At the DFT (r2SCAN) level, C3Si5 [R3m] shows a formation energy of 0.02 eV per atom. At the DFT (LDA) level, tetragonal ClHIn [I4/mmm, #139] shows a cell volume per atom of 21.7 Å³ per atom. According to r²SCAN+SOC, cubic Cr-Mn-Ga compound CrMn2Ga [Fm-3m, #225] (+1.2% equibiaxial strain in (001)) (remark: doubtful: the run may have ended in a false, metastable or unconverged electronic or spin state) has a net magnetic moment μ of 2.88 μB/atom. According to hybrid DFT (HSE06), cubic strontium palladium fluoride SrPdF6 [Fm-3m, #225] (ε_biax = +3% in the (001) plane, all other strains zero) (remark: without LO-TO splitting) has a highest phonon wavenumber at q = 0 (without LO–TO splitting) of 611 cm^-1. At the BEEF-vdW level, monoclinic Cu2O4SiZn [C2/m, #12] shows an electron effective mass m* of 0.49 mₑ. At the MACE-MPA-0 (machine-learned potential) level, tetragonal Mg-Sc-Ni compound Mg2ScNi3 [P4/mmm, #123] shows a formation energy of -0.28 eV per atom. According to DFT-PBEsol, orthorhombic Pt-Au compound PtAu [Pmmn, #59] has a DOS near EF (about ±0.2 eV) of 1.010 states/eV per atom, a mean carrier speed at the Fermi energy of 3.632 10⁵ m/s, a direction-averaged Drude plasma frequency of 5.992 eV, a direction-averaged resistivity scaling figure of merit (ρ0λ) of 7.747 10⁻¹⁶ Ω m² and an energy relative to the CuPt-type phase of 29.80 meV per atom. According to hybrid DFT (HSE06), orthorhombic Ni-Cu-Zn-Al compound NiCuZnAl [Cmm2, #35] has a DOS near EF (about ±0.4 eV) of 0.263 states/eV per atom. According to TM, trigonal zirconium ruthenium chloride ZrRuCl6 [P31m, #157] has an electron effective mass m* of 2.16 mₑ. According to DFT-PBEsol, LiNbO3-type ZnSnO3 [R3c] (+1% biaxial strain in the (11-20) plane) has a cell volume per atom of 11.4 Å³ per atom. At the DFT-PBEsol level, tetragonal Al3BSb4 [P-4m2, #115] (remark: without LO-TO splitting) shows a highest phonon wavenumber at q = 0 (without LO–TO splitting) of 494 cm^-1. At the vdW-DF-C09 level, tetragonal Y-Cu-Ga compound YCuGa5 [P4/mmm, #123] shows a formation energy of -0.35 eV per atom. At the MACE-MPA-0 (machine-learned potential) level, rhombohedral vanadium molybdenum fluoride VMoF6 [R-3, #148] (+2.25% [11-20] uniaxial strain) shows an elastic strain energy of 0.961 meV per atom and a longitudinal stress in uniaxial tension (+) or compression (−) of 0.944 GPa. At the rev-vdW-DF2+U level, spinel MgO4V2 [Fd-3m, #227] (+0.8% [001] uniaxial strain) (remark: not the ground state) shows a net magnetic moment μ of 0.57 μB/atom. At the DFT (r2SCAN) level, orthorhombic Nb-Co-Mo compound NbCoMo4 [Cmm2, #35] (remark: doubtful: a missing or small moment may come from starting with too little spin, or none) shows a lowest zone-center optical phonon frequency (negative if imaginary) of -34.18 cm^-1. At the DFT-PBEsol level, Cs2MgGeCl6 [Fm-3m] shows a stiffness matrix element C44 of 15.57 GPa, a Poisson's ratio from the Hill-averaged bulk and shear moduli of 0.269, a longitudinal wave velocity of the polycrystalline aggregate of 4.046 km/s, a transverse sound velocity vt of the polycrystalline aggregate of 2.275 km/s and a θD from elastic constants of 250.8 K. According to DFT-PBEsol, orthorhombic KLaSSe2Sr [Cmcm, #63] (remark: doubtful) has a hole eff. mass (directional harmonic avg.) of 1.818 mₑ. At the DFT (r2SCAN) level, RuIrGa2 [P4/mmm] shows a bulk modulus B0 of 238 GPa. At the vdW-DF level, monoclinic zirconium niobium selenide ZrNbSe4 [P2/m, #10] shows a calculated energy band gap of 0.00 eV. According to optB88-vdW, tetragonal Ti-Ir-Au compound Ti4IrAu [P4/mmm, #123] has a formation energy of -0.56 eV per atom. According to DFT-PBEsol, orthorhombic AsGaInN [Pmn21, #31] (-1% equibiaxial strain in (001)) has a DOS near EF (about ±0.2 eV) of 0.029 states/eV per atom, an elastic strain energy of 1.441 meV per atom and a direction-averaged in-plane stress σip (positive for tension) of -1.237 GPa. According to MS2, B2 GaRh has a DOS near EF (about ±0.2 eV) of 0.358 states/eV per atom and a mean carrier speed at the Fermi energy of 4.985 10⁵ m/s. At the optB86b-vdW level, trigonal GeHgS [P3m1, #156] shows a cell volume per atom of 25.5 Å³ per atom. According to DFT-PBEsol, rhombohedral ordered Mg0.6Zn0.4O [R-3m, #166] (pressure: 4 GPa) has a calculated minimum direct band gap of 2.966 eV.